compound; symmetry; case; theory; remark; result
organosilicate glass (SiCOH) in porous form (methyl:Si = 2:3, cell formula Si27C18O45H54); -; reaction Si-CH3 + H2 → Si-H + CH4 of one molecule with one Si-CH3 bond, one bond chosen as representative, 1.84 Å long, coordination 3 O + 1 C at the attacked Si and 3 H + 1 Si at the leaving C, angles to the bond at that C 111°, 111°, 111°; rev-vdW-DF2 on r²SCAN+rVV10 geometries; "not checked against measurements; the glass is a bond-switching model"; energy of the pre-reaction complex relative to the gas-phase molecule and the bare glass -0.08 eV
the reaction RuO(acac)* → RuO* + acac* on Ru(10-11); -; acac: acetylacetonate; harmonic transition-state theory on optB88-vdW//rev-vdW-DF2; "the same calculation in rev-vdW-DF2 missed its lab check on barriers; DFT didn't follow the whole path"; "log10 of the forward rate constant in s⁻¹ at 200 °C 3.6; log10 of the forward rate constant in s⁻¹ at 300 °C 5.5; log10 of the forward rate constant in s⁻¹ at 400 °C 6.8; common logarithm of the rate constant of the back reaction in s⁻¹ per site, at 300 °C and unit coverages 4.8"
amorphous In-Ga-Zn-O (In:Ga:Zn = 10:1:1); -; "metal with a share of the trapped electrons at an O vacancy holding one H (charge -1; with two electrons trapped on metals)"; r²SCAN ΔSCF; "not checked against measurements; a learned potential made the glass; without the cell's charged background, about 0.2 eV higher per unit of positive charge; most sites may ionize in a larger cell; some sites include a lasting rearrangement of the glass; most sites are probably less stable than at charge +1"; "avg. ΔBE(In 3d) (11 In sites, vs. mean In BE of the defect-free film) -0.41 eV; In 3d CLS (min. of 11 In sites, site BE minus average In BE in the defect-free film) -1.03 eV; In 3d BE shift vs. the defect-free film's In mean (highest of 11 sites occupied by In) -0.03 eV; mean In 3d core-level binding-energy shift over the 3 sites bonded to 3 O (relative to the In mean in the defect-free film) -0.44 eV; mean In 3d core-level binding-energy shift over the 6 sites bonded to 4 O (relative to the In mean in the defect-free film) -0.49 eV"
OH-terminated amorphous Al2O3 (7.2 OH nm⁻²); -; "reaction O-[C3H9Si]* + GaMe3 → O-GaMe2* + [C3H9Si]Me (GaMe3 = trimethylgallium) at a full inhibitor layer of (dimethylamino)trimethylsilane (bound by SiMe3(NMe2) + H* → SiC3H9* + C2H7N; 2.7 per nm²), less one molecule per cell,, in-plane cell area 1.11 nm²"; ωB97M-V//r²SCAN+rVV10; "not checked against measurements; one patch of a glass that a learned potential made; the slab has a lower form"; "adsorbed-product state energy with respect to the isolated reactants 0.08 eV; ΔEr for non-interacting reactants going to non-interacting products 0.67 eV"
orthorhombic diantimony triselenide; -; C on the Sb site (C(Sb)), Wyckoff position 4c, coordinated by 5 Se at an average distance of 2.84 Å; DD-RSH-CAM; "unreliable, as a larger cell changes the relaxation energy greatly; this method missed its lab check on levels"; "relaxation energy for hole capture in charge state -1 0.33 eV; mean phonon energy Eph for capture of a hole by the -1 charge state 32 meV"
germanium; -; H-Sn pair (H(i)–Sn(Ge)), net spin moment: 1 μB for charge 0, 0 μB for charge -1; DD-r²SCAN + one-dimensional multiphonon theory with HSE06 coupling; "one charge is never the lowest (negative U); from an extrapolated curve; other routes probably dominate; such values missed their lab check badly, and real capture can be far faster"; direct nonradiative multiphonon electron capture cross section at T = 300 K, initial charge state 0 4.8e-20 cm²
gaseous V(OMe)4; -; -; PBE0-D3(BJ); -; "V-O bond distance, center to ligand 1.772 angstrom; IAO atomic charge at the V center 1.50 e; q(V) of the central atom from Bader analysis 2.15 e"
silanol-terminated SiO2 (α-cristobalite, (101) face) with 4.9 single ≡Si–OH sites per nm²; -; "Si atom (in a molecule with no bond to the surface; bonded to O and 3 C) of intact adsorbed SiMe3(OMe), adsorbed at a surface density of 0.61 × 10¹⁴ per cm²"; PBEsol ΔSCF on r²SCAN+rVV10 geometries; its lab check passed, but had no case like this; "Si 2p3/2 BE (vs. E_vac of the adsorbate-free surface, one-point calibration to experiment) 106.44 eV; Si 2p3/2 core-level shift with respect to the substrate line -1.97 eV"
bare Rh(111); -; "surface Rh atom (bonded to H and 9 Rh, and to C of the adsorbate; 0.1 Å above the adsorbate-free surface's top heavy atom) beside reacted GaMe3 (split into CH3Ga (on Rh) and 2 × CH3 (on Rh)), coverage 1.01 per nm²"; r²SCAN on r²SCAN+rVV10 geometries; other products may be lower; "Rh Bader charge (ground state) 0.03 e; final-state Bader charge of Rh, including the core-hole charge -0.08 e"
O vacancy with added N near the amorphous SiO2/amorphous InGaZnO4 interface (model 2); -; d_int = 0.5 Å (in a-InGaZnO4, from interface #2); DFT-r2SCAN; "one site in one model; the defect moves or rebonds away from this site; a lower structure may be missing; not checked against measurements"; "passivation reaction energy referenced to N2 molecules, with the Fermi level at mid-gap of amorphous InGaZnO4 (negative = exothermic) 2.74 eV; E_reaction (passivation by NH3, −3/2 H2) at EF = E_midgap of a-InGaZnO4, negative for exothermic 3.73 eV"
the gas-phase dissociative ionization e⁻ + RhCp(CO)(py) → RhCp(CO) + pyridine⁺ + 2 e⁻; -; py: pyridine; ωB97M-V//ωB97X-D3(BJ); "not checked against measurements; a ground state's spin is unsure"; thermochemical onset at 0 K 10.56 eV
PuNi3-type YIr3; -; after r2SCAN structural relaxation; r²SCAN + spin-orbit coupling + Boltzmann transport with a constant relaxation time; the same calculation in r2SCAN missed its lab check on Hall coefficients for a constant mean free path; "weak-field ordinary Hall coefficient at 295 K with the magnetic field along the a axis 5.71 ×10⁻¹⁰ m³/C; ordinary part of the weak-field Hall coefficient at 295 K for H//c (RH < 0 if electron-like) 3.00 ×10⁻¹⁰ m³/C; orientation-averaged normal Hall coefficient at 295 K (low field, negative for n-type conduction) 4.81 ×10⁻¹⁰ m³/C"
m-hafnium(IV) oxide; -; B on the Hf site (B(Hf)), charge +1, spin 1, about C1 symmetry, nucleus: Hf with 7 O at 2.02 to 2.34 Å, 4.03 Å from the atom with the most spin; r²SCAN on HSE06 geometries; "a lower, rearranged state exists; the isotropic part lacks core polarization"; "¹⁷⁷Hf isotropic hyperfine parameter a_iso -15.1 MHz; ¹⁷⁷Hf dipolar HFC A_dip (A∥ = A_iso + 2A_dip) 0.60 MHz"
the reactant complex of the gas-phase oxidative addition Ru(tmm)(CO)2 + CH3OH → RuH(CH3O)(tmm)(CO)2; -; "singlet; tmm: trimethylenemethane"; ωB97X-D3(BJ); -; "S_rel (298 K, 1 bar, separated reactants as zero) -159.1 J/(mol K); total Hirshfeld charge of the reactant 1 fragment -0.17 e"
gas-phase reaction BCl2(OH) → BCl(OH) + Cl; -; -; CCSD(T)//PBE0-D3(BJ); not checked against measurements; bond strength as the dissociation enthalpy at T = 298 K 495.1 kJ/mol
one Pd atom on free-standing pristine monolayer 1H-MoS2, at 2% biaxial tension; -; where it lands, in a periodic sheet of 81 atoms; HSE06+rVV10 on r²SCAN+rVV10 geometries; -; "absolute HOMO level on the vacuum scale, atom side -6.06 eV; lowest unoccupied eigenvalue aligned to the electrostatic vacuum potential on the atom's side -4.46 eV"
Br–H bond cleavage in adsorbed HBr, leaving Br* and H*, on Mo3Si(110) with Si termination; -; -; optB88-vdW//rev-vdW-DF2; the same calculation in rev-vdW-DF2 missed its lab check; "Ea from the adsorbed reactant 0.03 eV; transition-state energy referenced to the vapour-phase reactant -0.35 eV"
AlN:Sc (41.7 cat%), layered hexagonal structure with the layers fixed flat; -; zero stress, one Al28Sc20N48 special quasirandom structure (SQS); r²SCAN+rVV10; -; "Q_Bader(Al), mean 2.51 e; Q_Bader(Sc), mean 1.88 e; Q_Bader(N), mean -2.25 e"
4H-carborundum; -; Ru on the Si site (Ru(Si)), at the 2b Wyckoff position with 4 C nearest neighbours, average distance 1.89 Å; DFT-HSE06; -; "minimum Ru–C interatomic distance in charge state +1 1.95 angstrom; off-center distance of the Ru dopant, charge state +1 0.02 angstrom; minimum Ru–C interatomic distance in charge state 0 1.96 angstrom; off-center distance of the Ru dopant, charge state 0 0.01 angstrom; minimum Ru–C interatomic distance in charge state -1 2.00 angstrom; off-center distance of the Ru dopant, charge state -1 0.02 angstrom"
amorphous In-Zn oxide (In:Zn = 2:1); -; "O atom (neighbours Zn at 2.05 Å (which has 4 O), In at 2.10 Å (5 O), In at 2.30 Å (6 O), In at 2.35 Å (6 O); 3.59 Å from the defect) at interstitial H (charge -1; as H on metal; nearest metals Zn at 1.6 Å, Zn at 1.7 Å, In at 3.0 Å, Zn at 3.3 Å and In at 3.4 Å)"; r²SCAN ΔSCF; "not checked against measurements; a learned potential made the glass; usually not the lowest form at this charge; without the cell's charged background, about 0.2 eV higher per unit of positive charge"; O 1s binding energy relative to the average for oxygen in the defect-free film 0.08 eV
amorphous In-Ga oxide (In:Ga = 3:1); -; "O atom (neighbours Ga at 1.84 Å (which has 4 O), In at 2.08 Å (5 O), In at 2.13 Å (5 O); 2.16 Å from the defect) at an O vacancy (charge +2; the missing O was bonded to 4 In; nearest metals In at 2.3 Å, In at 2.3 Å, In at 2.5 Å, In at 3.0 Å and In at 3.2 Å), 1 eV broadening, energy scale calibrated to ZnO's measured peak"; r²SCAN with half a core hole; "such values missed their lab check; a learned potential made the glass; includes a lasting rearrangement of the glass"; "O K-edge XANES onset energy at σ = 0.25 Mb 531.78 eV; O K-edge absorption centroid position in the 528–548 eV window 538.48 eV; X-ray absorption peak energy Ep (O K edge, 1st of 2 peaks) 536.4 eV; energy of the 2nd of 2 peaks in the O K-edge XANES 543.1 eV"
zero-bias MIM junction of FE Hf0.5Zr0.5O2(001) (Pca2_1) with W(110) on both sides; -; 8 cation planes thick, ordered alloy, bcc W strained to fit the film, abrupt single-domain model, polarization counted from cubic fluorite, with 1/2 O removed and 1/2 F added for each outermost cation at its top interface, polarized away from the top interface, at the interface that the polarization points away from; r²SCAN+rVV10; not checked against measurements; z(outermost O) − z(outermost cations) in the film (z pointing outward) 1.31 angstrom
the aqueous conversion of [Cu(HO2)2(H2O)3] (square pyramidal, doublet, ligand bound by 2 O, protonated at O ×2) to [Cu(HO2)2(H2O)4] (octahedral, doublet, ligand bound by 2 O, protonated at O ×2); -; "balanced by liquid water; ligand, in any protonation state: peroxide"; PBE0-D3(BJ)/SMD//B3LYP-D4 with no outer waters; not checked against measurements; standard Gibbs free energy change at 25 °C 14.0 kJ/mol
gaseous Al(CH3CH(CH2)CH3)3; -; partial pressure 10 Pa in 100 Pa of N2; PBE0-D3(BJ); not checked against measurements; "common logarithm of the equilibrium monomer content at 100 °C, as a fraction of formula units 0.0; common logarithm of the equilibrium monomer content at 200 °C, as a fraction of formula units 0.0; common logarithm of the equilibrium monomer content at 300 °C, as a fraction of formula units 0.0; common logarithm of the equilibrium monomer content at 400 °C, as a fraction of formula units 0.0"
the reaction MoOCl4* + AlH3* → AlH3Cl* + MoOCl3* on Mo(110); -; -; optB88-vdW//rev-vdW-DF2; "the same calculation in rev-vdW-DF2 missed its lab check; the barrier may be far too high, as the path may not begin at the reactant's lowest pose; only an estimate, as no saddle converged"; barrier height from the separately adsorbed reactants 0.71 eV
the gas-phase ion-pair formation e⁻ + SnCl2Br → SnCl2⁺ + Br⁻ + e⁻; -; -; ωB97M-V//ωB97X-D3(BJ); not checked against measurements; thermochemical onset at 0 K 7.98 eV
monoclinic ZrO2, space group P21/c, with C substituted on 3.12% of the cation sublattice; -; zero stress, one Zr31CO64 special quasirandom structure (SQS); DFT-HSE06; -; "direction-averaged clamped-strain static permittivity 18.6; smallest principal static relative permittivity, strain-clamped 16.2; intermediate principal component of the static permittivity tensor (clamped) 19.3; ε_max^S (static, largest principal value) 20.3"
a-InGaZnO4 at a low density of 4.75 g/cm³; -; "O atom (of a hydroxyl; neighbours Ga at 1.93 Å (which has 4 O), Zn at 2.18 Å (4 O); H at 0.975 Å; 0.98 Å from the defect) at interstitial H (charge +1; as a hydroxyl; nearest metals Ga at 2.4 Å, Zn at 2.5 Å, Zn at 2.7 Å, Zn at 2.7 Å and Zn at 3.2 Å)"; r²SCAN with a full core hole; "such values missed their lab check; a learned potential made the glass"; "O K-edge onset energy relative to that of the same atom in the defect-free cell 1.46 eV; O K-edge absorption centroid shift relative to the same atom without the defect 0.69 eV"
formation of Al(OH)2(OOH)(H2O) and Al(OH)2(NH2)(H2O) from H2O2 and Al(OH)2(NHAl(OH)2(H2O))(H2O) in aqueous solution; -; purely implicit solvation in pure water, undissociated molecules at 1 M; r²SCAN-D4/SMD//B3LYP-D4; checked against only a few measurements; ΔG_rxn at 25 °C -17.9 kJ/mol
cobalt monosilicide; P2_13, No. 198; vacant Co site (Va(Co)); RPBE + defect scattering theory; "not checked against measurements; only the initial slope, as a whole at.% may add far less"; residual resistivity increase per at.% of defects, dilute limit 127 μΩ cm per at.%
N_O defect in a-In-Zn-O (In/Zn = 1/2); -; O site, d(O–Zn) = 1.95, 2.03 Å and d(O–In) = 2.12, 2.51 Å in the pristine structure; DFT-r2SCAN; "a learned potential made the glass; not checked against measurements, and a related check on crystals missed; the RPA puts such levels lower in energy; one site in one model; includes a lasting rearrangement of the glass"; (+1/-1) transition level below the conduction band 0.24 eV
Cu(111) with one top-layer Cu atom replaced by Ti; -; -; r²SCAN+rVV10 on rescaled rev-vdW-DF2 geometries; the same calculation in rev-vdW-DF2 missed its lab check on pure metals; "substitution energy of Ti for Cu relative to bulk Ti and bulk Cu 0.41 eV; energy of segregation from the corresponding site 4.1 Å deep to this site (negative if favorable) 0.16 eV"